DFT results

Formula  Space group  Case  Functional  Remark  ΔE_sub [eV]
Ca2Au3Zn4Sn  C222  In substituting for Au (8-fold site), 1 in 9  WC  doubtful: it includes the strain energy of another functional's geometry  0.60
Ir-Rh compound IrRh4  R-3m, rhombohedral  Ag substitutional on Rh (next to 3 Ir and 9 Rh), site fraction 1/28  HSE06  -  1.38
MoTi4C4N  R-3m, rhombohedral  O substitutional on N, site fraction 1/4  r2SCAN  -  -1.79
TaSi2  P3212  Pd substituting for Si, 1 in 18  mBEEF  doubtful: it includes the strain energy of another functional's geometry  0.64
anti-CdI2-type dititanium oxide  P-3m1, trigonal  Al substitutional on Ti, site fraction 1/18  OFR2  doubtful: it includes the strain energy of another functional's geometry  0.93
copper niobium oxide (Cu3Nb2O8)  P-1, triclinic  vanadium substitutional on Nb, site fraction 1/4  r2SCAN  not the ground state  1.43
Ni6SiSb  P4/mmm, tetragonal  Cu substitutional on Si, site fraction 1/4  rMS-RPBEl  doubtful: it includes the strain energy of another functional's geometry  1.80
Hf6BGe2  P31m, trigonal  Sc substitutional on Hf (14-fold site), site fraction 1/18  r2SCAN  -  0.36
rhombohedral potassium niobate  -  Cd substitutional on Nb, site fraction 1/7  MACE-MPA-0 (machine-learned potential)  -  9.74
Ca3MgO4  Pmmm  Au substituting for Mg, 1 in 4  r2SCAN+D3(BJ)  -  5.70
Ta-Nb-W-Al compound TaNbWAl9  Fmm2, orthorhombic  Cd substitutional on Al (next to 8 Al, 2 Nb, 1 Ta and 1 W), site fraction 1/27  r2SCAN-L  doubtful: it includes the strain energy of another functional's geometry  1.03
yttrium palladium silicide (Y2Pd5Si2)  P4/mmm, tetragonal  Zn substitutional on Si, site fraction 1/8  HSE06  doubtful: it includes the strain energy of another functional's geometry  1.23
plumboselite (Pb3SeO5)  Cmc21, orthorhombic  In substitutional on Se, site fraction 1/4  HSE06  doubtful: it includes the strain energy of another functional's geometry  0.96
ordered Cd0.5Hg0.5Te  P3m1, trigonal  S substitutional on Te (site 4 of 6), site fraction 1/24  SevenNet-0 (machine-learned potential)  -  0.28
HgK2SiTe4  I-42m, tetragonal  Al substitutional on Hg, site fraction 1/4  rev-vdW-DF2  doubtful: it includes the strain energy of another functional's geometry  -0.61
hafnium antimonide (Hf2Sb)  I4/mmm, tetragonal  Cd substitutional on Sb, site fraction 1/16  HSE06  -  1.58
Sn5SiGe6  P1  Ga substituting for Sn (next to 3 Ge and 1 Sn), 1 in 10  HSE06  doubtful: it includes the strain energy of another functional's geometry  0.00
La-Fe-Al compound LaFeAl4  Pmma, orthorhombic  Cd substitutional on Al (next to 6 Al, 2 Fe and 4 La), site fraction 1/16  optPBE-vdW  doubtful: it includes the strain energy of another functional's geometry  0.78
yttrium rhodium silicide (Y2RhSi2)  C2/m, monoclinic  Pt substitutional on Rh, site fraction 1/6  HSE06  -  -0.27
ordered Mg0.25Cd0.75Se0.25Te0.75  Amm2, orthorhombic  Br substitutional on Se, site fraction 1/4  SOGGA11  doubtful: it includes the strain energy of another functional's geometry  1.13
francium beryllium selenide (Fr2BeSe2)  Ibam, orthorhombic  Al substitutional on Be, site fraction 1/6  HSE06  doubtful: it includes the strain energy of another functional's geometry  0.87
Cd5ZnS5Te  P3m1  Hg substituting for Cd (site 3 of 5), 1 in 20  HSE06  doubtful: it includes the strain energy of another functional's geometry  1.08
CoSc2SiGe  C2/m, monoclinic  Zr substitutional on Sc (6-fold site), site fraction 1/12  PBEsol  -  0.02
Nb-Mo compound Nb5Mo  P4/mmm, tetragonal  Mn substitutional on Nb (site 1 of 3), site fraction 1/20  MACE-MPA-0 (machine-learned potential)  -  -0.33
Cu-Sn compound Cu3Sn  P63/mmc, hexagonal  Ta substitutional on Cu, site fraction 1/18  WC  doubtful: it includes the strain energy of another functional's geometry  1.24
Cu-Al compound Cu2Al3  P-3m1, trigonal  Li substitutional on Cu, site fraction 1/12  OFR2  doubtful: it includes the strain energy of another functional's geometry  0.66
ordered KNaSe0.5Te0.5  P4mm, tetragonal  Ag substitutional on Na, site fraction 1/8  r2SCAN+D4+SOC  -  1.51
SnZr4Se5Te5  P3m1, trigonal  Bi substitutional on Te (site 5 of 5), site fraction 1/15  LDA  doubtful: it includes the strain energy of another functional's geometry  1.58
La-Ag-Al compound LaAg3Al  I4mm, tetragonal  In substitutional on Al, site fraction 1/5  r2SCAN+SOC  -  0.06
Ba2Nb5O9  P4/mmm  Cd substituting for Nb (5-fold site), 1 in 10  PBEsol  -  3.13
LaY2AlO6  Pmn21  Sc substituting for La, 1 in 4  PET-OMat-S (machine-learned potential)  -  -0.50
Au-Ag compound Au6Ag  P4/mmm, tetragonal  Ni substitutional on Ag, site fraction 1/4  r2SCAN+rVV10  -  0.62